Calculated properties

* TaWSi4 [C2/m], Ge substituting for Si (next to 5 Si, 4 Ta and 1 W), 1 in 24: r2SCAN+SOC substitution energy 0.59 eV
* CaMn2Bi2 (010) surface [No. 11], slab thickness = 6.1 Å: DFT-r2SCAN (remark: not the ground state) work function 3.38 eV